Within rev-vdW-DF2//r2SCAN+rVV10, the reaction Al(py)* + 3 F* → Al vacancy + AlF3(py)(g) (py = pyridine) at a top Al atom (originally bonded to 6 F) on α-AlF₃(011̄2), six-coordinated site (1.92 nm² supercell) (remark: not checked against measurements; a state may be metastable) is found to have a desorption energy of the etch product of 4.72 eV.

A Li interstitial neighboring a Li atom occupying a Ga lattice site in gallium(III) nitride (charge 0, spin 1/2, about Cs symmetry, nucleus: Ga with 4 N at 1.94 to 1.95 Å, 4.36 Å from the atom with the most spin, mean of 2 alike) was studied in DD-PBE0 on HSE06 geometries, where its quadrupole coupling eQVzz/h of ⁶⁹Ga equals 3.47 MHz and its net spin on the atom (in its Voronoi cell) equals 0.001 electrons.

An O atom (of a hydroxyl; neighbours Zn at 2.11 Å (which has 4 O), In at 2.35 Å (6 O), In at 2.44 Å (6 O); H at 0.972 Å; 0.97 Å from the defect) at interstitial H (charge +1; as a hydroxyl; nearest metals Zn at 2.4 Å, In at 2.8 Å, In at 2.8 Å, In at 2.9 Å and In at 3.2 Å) in amorphous In-Zn oxide (In:Zn = 2:1) was studied in r2SCAN ΔSCF (remark: a learned potential made the glass; without the cell's charged background, about 0.2 eV higher per unit of positive charge), where its core-level O 1s binding-energy shift (relative to its element's mean in the defect-free film) equals 1.88 eV.

Within r2SCAN with HSE06 band edges, a Cd atom occupying a Nb lattice site in ferroelectric LN (R3c) (growth conditions chosen to minimise the dopant's formation energy, chemical potentials of -1.44 eV (Cd) and -7.72 eV (Nb) referenced to the elements) (remark: not checked against measurements) is found to have a formation energy with Fermi level at valence band top (charge +3) of 1.62 eV, a formation energy with Fermi level at valence band top (charge +2) of 2.59 eV, a formation energy with Fermi level at valence band top (charge +1) of 3.75 eV, a formation energy with Fermi level at valence band top (charge 0) of 5.58 eV, a formation energy with Fermi level at valence band top (charge -1) of 6.82 eV and a formation energy with Fermi level at valence band top (charge -3) of 9.91 eV.

a single Ge impurity in OSG (SiCOH) with a CH3/Si ratio of 1 (q = +1, midgap Fermi level, mean over the most stable site in each supercell) was studied in r2SCAN (remark: not checked against measurements; the glass is a bond-switching model), where its solution energy (against bulk Ge) equals 3.54 eV and its solution energy (against a free Ge atom) equals -0.34 eV.

A surface Si atom (bonded to 4 Ni and Si, and to N of the adsorbate; 0.1 Å above the adsorbate-free surface's top heavy atom; one of 2 alike) beside intact adsorbed Hf(NMe2)4 on clean NiSi(010) slab (Miller indices referred to the Pnma cell with b shortest) (at a coverage of 0.44/nm²) was studied in r2SCAN on r2SCAN+rVV10 geometries (remark: the thin slab distorts; the surface is metastable, as it has a lower form; partly dissociated, with a bond stretched by over 18%), where its Bader charge of Si (ground state) equals 0.85 e and its Bader charge of Si (with the core hole, counting its charge) equals 0.11 e.

Within LAK ΔSCF on r2SCAN geometries, an O atom (neighbours Ga at 1.80 Å (which has 4 O), Ga at 1.83 Å (4 O), Zn at 2.14 Å (3 O); 3.13 Å from the defect) at interstitial H (charge -1; as H on metal; nearest metals Zn at 1.6 Å, Zn at 1.8 Å, Zn at 3.1 Å, Zn at 3.2 Å and Ga at 3.3 Å) in non-crystalline Ga-Zn oxide of metal composition Ga:Zn = 1:5 (remark: not checked against measurements; a learned potential made the glass; usually not the lowest form at this charge; without the cell's charged background, about 0.2 eV higher per unit of positive charge) is found to have a core-level O 1s binding-energy shift (relative to its element's mean in the defect-free film) of 0.11 eV.

A W atom occupying a Hf lattice site neighboring a La atom occupying a Zr lattice site in ordered Hf₀.₅Zr₀.₅O₂ (Pc) (ordered alloy, lowest-energy configuration for each charge state) was studied in HSE06 (remark: the supercell may bias an open shell's anisotropy; not checked against measurements), where its change in formation energy at a hydrostatic volume change of -1.5% (charge 0) equals 189 meV, its change in formation energy at a hydrostatic volume change of +1.5% (charge 0) equals -189 meV, its change in formation energy at -2% biaxial strain in the (001) plane (charge 0) equals 324 meV, its change in formation energy at +2% biaxial strain in the (001) plane (charge 0) equals -350 meV, its change in formation energy at -1% strain under uniaxial stress along [100] (charge 0) equals 40 meV and its change in formation energy at +1% strain under uniaxial stress along [100] (charge 0) equals -43 meV.

An O atom (bonded to 2 Ga and 1 Zn; 3.02 Å from the defect) at an O vacancy (charge +2; the missing O was bonded to 3 Ga; nearest metals Ga at 1.5 Å, Ga at 2.0 Å, Ga at 2.8 Å, Ga at 3.0 Å and Ga at 3.4 Å) in non-crystalline Ga-Zn oxide of metal composition Ga:Zn = 5:1 was studied in r2SCAN (remark: such values missed their lab check; a learned potential made the glass), where its quadrupole coupling C_Q of ¹⁷O equals 4.95 MHz and its field-gradient asymmetry η equals 0.56.

Within r2SCAN+rVV10, the previously adsorbate-free (111) face of Cu₂O loaded with 9.7 HCl per square nanometer (1.24 nm² supercell) (remark: a rebuilt layer, which a real surface needn't reach; from a provisional projection) is found to have a mean ICOHP of the intact back bonds to Cu, O before the modification (surface Cu bonded to 1 Cl of the added atoms) of -1.39 eV and a mean ICOHP of the intact back bonds to Cu, O after the modification (surface Cu bonded to 1 Cl of the added atoms) of -1.27 eV.

Within PBEsol ΔSCF on r2SCAN+rVV10 geometries, a Ru atom (bonded to 4 O) of intact adsorbed RuO4 on chlorinated rutile TiO2(110), with 2.6 terminal Cl and 2.6 bridging Cl per nm² (at a coverage of 0.87/nm²) (remark: not checked against measurements; less sure, as electrons probably drifted into a level that the hole pulls down; less sure for a transition metal in a compound) is found to have a core-level Ru 3d5/2 binding-energy shift (relative to Ru bonded to 4 O in gaseous RuO4) of -2.26 eV.

Within transition-state theory on r2SCAN+rVV10, one H2O molecule in amorphous As2Se3 (at one cell's bottleneck, centred 2.43 Å from the nearest atom of the undisturbed glass, closest contact H to Se 2.66 Å) (remark: not checked against measurements; a learned potential made the glass; a lower path may be missing; uncertain by an order of magnitude or more; a real film may be far more permeable) is found to have a log10 of the permeability in mol/(m s Pa) (that cell's, dilute gas, 200 °C) of -16.2 and a log10 of the permeability in mol/(m s Pa) (that cell's, dilute gas, 400 °C) of -15.8.

Within PBEsol at r2SCAN's lattice, the O vacancy neighboring a P atom occupying a Si lattice site in hafnon (hafnium orthosilicate) (charge state -3, C1 symmetry) is found to have a bond length P-O (at the defect) of 1.708 Å.

Within transition-state theory on RPBE with r2SCAN+rVV10's prefactor, a single Au adatom at a type-A step edge (square microfacet) of Ir(111) (remark: the same calculation in r2SCAN+rVV10 missed its lab check on barriers; only a scale, as the barrier is under 3 kT) is found to have a rate per path of descending the step by a hop (25 °C) of 3.8e+11 s⁻¹, a rate per path of descending the step by a hop (100 °C) of 4.6e+11 s⁻¹, a rate per path of descending the step by a hop (250 °C) of 5.7e+11 s⁻¹ and a rate per path of descending the step by a hop (400 °C) of 6.4e+11 s⁻¹.

Within optB88-vdW//rev-vdW-DF2, incoming O atom adsorbed on Mo(321) with 7.2 Cl per nm² already on the surface (supercell area of 1.11 nm²) (remark: the same calculation in rev-vdW-DF2 missed its lab check on clean surfaces) is found to have a formation energy (against H2O(g) and H2(g)) of -1.37 eV and a change in adsorption energy from the clean surface (positive if weaker) of 0.51 eV.

An O atom (bonded to 3 Ga; 2.43 Å from the defect) (the higher in shift of 2 such) at an O vacancy (charge +2; the missing O was bonded to 1 In and 2 Ga; nearest metals Ga at 2.2 Å, Ga at 2.4 Å, Ga at 2.8 Å, Ga at 2.8 Å and In at 2.9 Å) in non-crystalline In-Ga oxide of metal composition In:Ga = 1:5 was studied in r2SCAN (remark: not checked against measurements; a learned potential made the glass; without the cell's charged background, about 0.2 eV higher per unit of positive charge; with the core hole its sign may differ), where its initial-state O 1s binding-energy shift (relative to its element's mean in the defect-free film) equals 0.21 eV and its initial-state O 1s binding-energy shift (relative to the same atom without the defect) equals 0.62 eV.

A Mg atom occupying an Al lattice site neighboring a C atom occupying an O lattice site in alpha-aluminum oxide (R3̄c) (charge +1, atom: O with 1 C at 1.59 Å, 2 Al at 1.87 to 1.98 Å and 1 Mg at 2.04 Å, 1.6 Å from the defect) was studied in r2SCAN, where its Bader charge of O (ground state) equals -1.39 e and its change in the Bader charge of O (from the perfect crystal) equals 0.28 e.

Within RPBE on r2SCAN geometries, a lattice Se atom given an initial recoil energy in tungsten diselenide (2H polytype, bonded to 3 W, 168-atom cell at 0 K, r2SCAN+rVV10 lattice, recoil about 3° off [112̄0] and 47° from a bonded neighbour, impact parameter 0.2 Å to the Se atom 3.3 Å ahead, single trajectory at 29.7 eV recoil energy) (remark: not checked against measurements) is found to have an energy stored in the relaxed damage of 6.64 eV.

wurtzite AlN alloyed with Mg and Zr at 8.33% and 8.33% of the cation sites, respectively ((0001) film, in-plane biaxial strain -1%, a single quasi-random Al₄₀Mg₄Zr₄N₄₈ configuration) was studied in r2SCAN+rVV10, where its mean Bader charge of Zr equals 2.29 e.

A K interstitial neighboring a Ga atom occupying a Si lattice site in low quartz (silicon dioxide) (charge +1, spin 1/2, about C1 symmetry, nucleus: O with 2 Si at 1.60 to 1.63 Å, 2.52 Å from the atom with the most spin) was studied in r2SCAN on HSE06 geometries (remark: HSE06, which gave the structure, may spread the hole too far), where its quadrupole coupling eQVzz/h of ¹⁷O equals -4.43 MHz and its net spin on the atom (in its Voronoi cell) equals 0.087 electrons.

An Y atom occupying a Zr lattice site neighboring a F atom occupying an O lattice site in zirconium orthosilicate (I4₁/amd) (charge +1, spin 1/2, about C1 symmetry, nucleus: O with 1 Si at 1.60 Å, 1 Zr at 2.21 Å and 1 Y at 2.33 Å, 2.53 Å from the atom with the most spin) was studied in r2SCAN on HSE06 geometries, where its quadrupole coupling eQVzz/h of ¹⁷O equals -2.93 MHz and its net spin on the atom (in its Voronoi cell) equals 0.065 electrons.

An O atom (neighbours Ga at 1.86 Å (which has 5 O), Ga at 1.90 Å (5 O), In at 2.09 Å (5 O)) in non-crystalline In-Ga oxide of metal composition In:Ga = 1:2 (sample 8, generated by quenching, no defect introduced, smeared by 1 eV, energy axis anchored to the peak position measured for ZnO) was studied in r2SCAN with half a core hole (remark: such values missed their lab check; a learned potential made the glass), where its peak energy of the O K-edge absorption (5th of 5 peaks) equals 546.5 eV.

Within HSE06, V_O–N complex near the a-SiO₂/a-InGaZnO₄ interface (distance from interface 2 into the amorphous InGaZnO₄: 6.3 Å) (remark: one site in one model; a metastable level; the glass itself may hold the carrier; this method missed its lab check) is found to have a transition level above valence band of amorphous InGaZnO4 (+1/0) of 2.39 eV and a transition level above valence band of amorphous InGaZnO4 (0/-1) of 2.08 eV.

A H interstitial neighboring a lattice vacancy in diamond (carbon) (charge -2, Cs symmetry, local vibrational mode: the 2nd highest of 2, a bend or wag of H across its bond to C) was studied in r2SCAN (remark: may depend on the cell's size and k-points), where its harmonic wavenumber equals 1453 cm-1 and its harmonic wavenumber (¹³C in place of ¹²C at a C 1.10 Å from the defect's H) equals 1449 cm-1.

Within PBEsol, the band of the rock of CH3 bonded to Si (mixed with the antisymmetric Si-C stretch of CH3 bonded to Si; the 3rd highest in wavenumber of 3 such; 3 modes per cell) at the reacting site after the step O-H* + SiMe3(NMe2) → O-SiMe3* + HNMe2 on Si(100)-(2×1):H,OH (one of each per dimer, OH at the same end of every dimer in a row) (1.2 nm² surface cell) (remark: not checked against measurements; the product may have lower forms) is found to have an infrared intensity (per cell, field normal to the surface) of 0.2 km/mol.

C on O's site next to Sr on Zr's site in monoclinic ZrO2 (P21/c) (charge +1, spin 1/2, on the O site with 3 Zr at a mean 2.09 Å, about C1 symmetry, nucleus: O with 1 C at 1.44 Å and 4 Zr at 2.24 to 2.71 Å, 1.44 Å from the atom with the most spin) was studied in HSE06 (remark: this charge is never the stable one), where its isotropic ¹⁷O hyperfine coupling a equals -6.08 MHz, its axial ¹⁷O hyperfine coupling b (A∥ = a + 2b) equals -8.65 MHz, its quadrupole coupling eQVzz/h of ¹⁷O equals -6.47 MHz, its field-gradient asymmetry η equals 0.37, its net spin on the atom (in its Voronoi cell) equals 0.061 electrons and its net s spin on the atom (in its PAW sphere) equals 0.001 electrons.

An O atom (neighbours In at 2.11 Å (which has 5 O), In at 2.13 Å (6 O), In at 2.24 Å (5 O), In at 2.45 Å (7 O); 2.63 Å from the defect) at interstitial H (charge -1; as H on metal; nearest metals Zn at 1.6 Å, In at 2.0 Å, In at 2.7 Å, Ga at 3.1 Å and In at 3.4 Å) in amorphous indium gallium zinc oxide with an atomic ratio of In:Ga:Zn = 3:1:1 was studied in LAK ΔSCF on r2SCAN geometries (remark: not checked against measurements; a learned potential made the glass; usually not the lowest form at this charge; without the cell's charged background, about 0.2 eV higher per unit of positive charge), where its core-level O 1s binding-energy shift (relative to its element's mean in the defect-free film) equals -0.42 eV.

The etch step (*N)Si(OH)3 + H2O(g) → *NH + Si(OH)4(g) (H2O breaking the last Si-N back bond, with a neighbouring group of the surface as the proton's relay; once the site has reacted with 2 H2O) on β-Si3N4(0001) with 6.0 OH and 6.0 NH per nm² (1.50 nm² cell) was studied in transition-state theory on RPBE//r2SCAN+rVV10 (remark: r2SCAN+rVV10 missed its lab check on barriers; the reference surface relaxed to a lower form; the surface is metastable, as it has a lower form), where its log10 of the rate of crossing the barrier in s⁻¹ (from the gas at 1 Torr, per free site, 25 °C) equals -26.9, its log10 of the rate of crossing the barrier in s⁻¹ (from the gas at 1 Torr, per free site, 250 °C) equals -15.2 and its log10 of the rate of crossing the barrier in s⁻¹ (from the gas at 1 Torr, per free site, 600 °C) equals -8.9.

Within harmonic transition-state theory on RPBE//rev-vdW-DF2, the reaction AlH3I* → AlH3* + I* on Al/Cu-terminated θ-CuAl2(101) is found to have a log10 of the forward rate constant in s⁻¹ (200 °C) of 10.1, a log10 of the forward rate constant in s⁻¹ (300 °C) of 10.5, a log10 of the forward rate constant in s⁻¹ (400 °C) of 10.7 and a log10 of the backward rate constant in s⁻¹ (300 °C, per site at unit coverages) of 8.1.

Within rev-vdW-DF2, CHC adsorbed on Ru/Si-terminated CsCl-type RuSi(110) precovered with 9.3 SiCl per nm² (supercell area of 0.97 nm²) (remark: this method missed its lab check on clean surfaces; the surface itself rearranges; the layer rearranges into a lower form than its reference) is found to have a formation energy (against CH4(g) and H2(g)) of 4.70 eV and a change in adsorption energy from the clean surface (positive if weaker) of 1.46 eV.

Within HSE06, an N vacancy with added 2 H near the interface of SiO2 on the polar faces of GaN (1.3 Å into the GaN from interface 1, the Ga face, (0001), of GaN against SiO2) (remark: one site in one model; a metastable level; the passivant doesn't stay bonded at the defect; the defect moves or rebonds away from this site; includes a wider rearrangement of the stack; its depth differs with its charge; this method missed its lab check) is found to have a transition level above valence band of GaN (+5/+4) of 1.47 eV, a transition level above valence band of GaN (+4/+3) of 1.30 eV, a transition level above valence band of GaN (+3/+2) of 1.71 eV and a transition level above valence band of GaN (+2/+1) of 0.93 eV.

Within harmonic transition-state theory on optB88-vdW//rev-vdW-DF2, the reaction Ru(PhEt)(chd)* + O* → Ru(cyclo[C(CHCH3)CHCHCHCHCH])(chd)* + OH* on Ru(10-11) (PhEt: ethylbenzene, chd: 1,3-cyclohexadiene) (remark: the same calculation in rev-vdW-DF2 missed its lab check on barriers; an adsorbate's ring lies on the surface, and has nearly left its metal) is found to have a log10 of the backward rate constant in s⁻¹ (300 °C, per site at unit coverages) of -24.0.